Computed values

We ran a mean-field microkinetic model on rev-vdW-DF2 (worse than guessing on published processes) on thermal ALD of MoSi2 on Mo/Si-terminated tetragonal MoSi2(110) from MoCl4, then Si3H8 (doses: 10 Pa for 2 s then 100 Pa for 10 s, with 5 s purges) (remark: this model missed its lab check; no growth of MoSi2; that may be false, as this functional puts deposition too far uphill) and found that its net number of Mo atoms deposited per unit area per cycle at 100 °C is 0.00 atoms/nm² and its net number of Si atoms deposited per unit area per cycle at 100 °C is 0.00 atoms/nm².
We ran a mean-field microkinetic model on rev-vdW-DF2 (worse than guessing on published processes) on thermal ALD of molybdenum films on Mo(111) from Mo(CO)6, with H2O as the second reactant (doses: 10 Pa for 2 s then 100 Pa for 10 s, with 5 s purges) (remark: this model missed its lab check; the model has no sink for the precursor's carbon, so any that stays limits growth; saturation is unsure, as dense layers rebuild the surface; unlimited, CVD-like growth from an endless supply of gas, with solid C favoured; the precursor alone deposits more if its residues can form a compound) and found that its net number of Mo atoms deposited per unit area per cycle at 100 °C is 0.27 atoms/nm², its net number of Mo atoms deposited per unit area per cycle at 200 °C is 330 atoms/nm², its net number of Mo atoms deposited per unit area per cycle at 300 °C is 6700 atoms/nm² and its net number of Mo atoms deposited per unit area per cycle at 400 °C is 5600 atoms/nm².
We ran a mean-field microkinetic model on RPBE//rev-vdW-DF2 (worse than guessing on published processes) on thermally activated (plasma-free) ALD of Mo5Si3 on Mo5Si3(110) with Si termination, half-cycles in the order MoBr4, SiH2I2 (doses: 10 Pa for 2 s then 100 Pa for 10 s, with 5 s purges) (remark: this model missed its lab check; growth from the precursor alone may be false; some by-products' volatility is assumed; no growth of Mo5Si3; that may be false, as this functional puts deposition too far uphill) and found that its net number of Mo atoms deposited per unit area per cycle at 100 °C is 0.00 atoms/nm², its net number of Si atoms deposited per unit area per cycle at 100 °C is 0.00 atoms/nm², its net number of Mo atoms deposited per unit area per cycle at 200 °C is 0.00 atoms/nm² and its net number of Si atoms deposited per unit area per cycle at 200 °C is 0.00 atoms/nm².